Computed values

ωB97M-V/C-PCM//B3LYP-D4 run on water attack on cluster-modeled ZnTe (Zn(OH)(H2O)2-TeH) with Zn-Te bond rupture in aqueous solution, hydrolysis in pure H₂O, 3 explicit waters in addition to the reactants (remark: this method missed its lab check; includes the metal's uptake of water; the metal may hold too few waters) finished: G_rel of the reactant complex (RC) at 25 °C, with the infinitely separated reactants set to zero = -18.4 kJ/mol, ΔG of the product complex vs. separated reactants (25 °C) = 29.1 kJ/mol
LC-ωPBE-D3(BJ)/SMD//B3LYP-D4 run on solution-phase (water) cleavage of Ge-H in cluster Ge(SiH3)3-H representing SiGe, by HF accompanied by H3O⁺, reactants plus 3 explicit H2O, preformed etchant complex conc. 1 M, direct non-adduct route (remark: this method missed its lab check) finished: G_rel of the reactant complex (RC) at 25 °C, with the infinitely separated reactants set to zero = 29.2 kJ/mol, free energy barrier measured from the isolated reactants at 25 °C for forming Ge–F and breaking Ge–H with 3 H transfers = 147.0 kJ/mol, ΔG of the product complex vs. separated reactants (25 °C) = 31.5 kJ/mol
LC-ωPBE-D3(BJ)/SMD//B3LYP-D4 run on aqueous cleavage of the Si-O bond of Si(CH3)(OH)2-OSiH3 (a cluster model of a low-k organosilicate) by water (helped by acetic acid), extra explicit waters: 3, etchant: 1 M, mechanism: associative (remark: this method missed its lab check) finished: G_rel of the reactant complex (RC) at 25 °C, with the infinitely separated reactants set to zero = 17.0 kJ/mol, Gibbs energy of the addition intermediate at 25 °C measured from the isolated reactants = 71.2 kJ/mol, free energy of the second transition state (Si–O bond breaking and 2 hydrogen transfers) with respect to the isolated reactants at 25 °C = 91.0 kJ/mol, ΔG of the product complex vs. separated reactants (25 °C) = 22.2 kJ/mol
r²SCAN-D4/SMD//B3LYP-D4 run on aqueous-phase oxidation by H2O2 of the Si-H bond in silicon modeled as a SiH(SiH3)2-H cluster, 1 additional explicit water molecule(s), etchant 1 mol/L, stepwise oxidation (remark: this method missed its lab check) finished: G_rel of the reactant complex (RC) at 25 °C, with the infinitely separated reactants set to zero = 30.8 kJ/mol, ΔG of TS1 for Si-O bond formation at 25 °C with respect to the separate reactants = 135.6 kJ/mol, Gibbs energy of the addition intermediate at 25 °C measured from the isolated reactants = 126.7 kJ/mol, Gibbs free energy change from the free reactants to the second transition state (H–O bond forms as the Si–H and O–O bonds break) at 25 °C = 122.2 kJ/mol, ΔG of the product complex vs. separated reactants (25 °C) = -386.3 kJ/mol
r²SCAN-D4/SMD//B3LYP-D4 run on aqueous cleavage of the Si-O bond of Si(OH)2-O in the ring Si(OH)2O(SiH2O)4 (a cluster model of SiO2) by F⁻ with NH4⁺, reactants plus 3 explicit H2O, preformed etchant complex conc. 1 M, associative mechanism (remark: this method missed its lab check) finished: G_rel of the reactant complex (RC) at 25 °C, with the infinitely separated reactants set to zero = -3.2 kJ/mol, ΔG of TS1 for Si-F bond formation at 25 °C with respect to the separate reactants = 31.7 kJ/mol, Gibbs energy of the addition intermediate at 25 °C measured from the isolated reactants = 13.7 kJ/mol, ΔG_TS2 relative to the free reactants (Si-O breaking, T = 25 °C) = 49.3 kJ/mol, ΔG of the product complex vs. separated reactants (25 °C) = 16.9 kJ/mol
ωB97M-V/SMD//B3LYP-D4 run on the aqueous oxidation of the Si-H bond of Si(OH)3-H by H2O2 with NH3, 3 further explicit waters, etchant at 1 mol/L, its parts already together, multistep oxidation (remark: this method missed its lab check) finished: G_rel of the reactant complex (RC) at 25 °C, with the infinitely separated reactants set to zero = 14.5 kJ/mol, ΔG of TS1 for Si-O bond formation at 25 °C with respect to the separate reactants = 50.0 kJ/mol, Gibbs energy of the addition intermediate at 25 °C measured from the isolated reactants = 31.3 kJ/mol, ΔG of the product complex vs. separated reactants (25 °C) = -423.1 kJ/mol
PBE0-D3(BJ)/SMD//B3LYP-D4 run on neutral hydrolysis of the Nb–N bond of NbO(OH)2-NHNbO(OH)2 (a model cluster for the oxidized niobium nitride surface) in water, hydrolysis in pure H₂O, 3 explicit waters in addition to the reactants (remark: this method missed its lab check; includes the metal's uptake of water; the metal may hold too few waters; forms with a further bridge, which can be much lower, were left out) finished: G_rel of the reactant complex (RC) at 25 °C, with the infinitely separated reactants set to zero = -56.9 kJ/mol, transition-state Gibbs energy with respect to the separated reactants (Nb–N scission, 25 °C) = -30.8 kJ/mol, ΔG of the product complex vs. separated reactants (25 °C) = -109.2 kJ/mol
PBE0-D3(BJ)/SMD//B3LYP-D4 run on aqueous-phase scission of the Si-O linkage by HF in the Si(CH3)(OH)2-OSiH3 cluster representing a low-κ SiCOH dielectric, extra explicit waters: 6, etchant: 1 M, mechanism: associative (remark: this method missed its lab check) finished: G_rel of the reactant complex (RC) at 25 °C, with the infinitely separated reactants set to zero = 13.9 kJ/mol, ΔG of TS1 for Si-F bond formation at 25 °C with respect to the separate reactants = 62.3 kJ/mol, Gibbs energy of the addition intermediate at 25 °C measured from the isolated reactants = 51.3 kJ/mol, free-energy change from the separated reactants to the second transition state (Si–O bond scission accompanied by hydrogen transfer) at 25 °C = 58.3 kJ/mol, ΔG of the product complex vs. separated reactants (25 °C) = 10.4 kJ/mol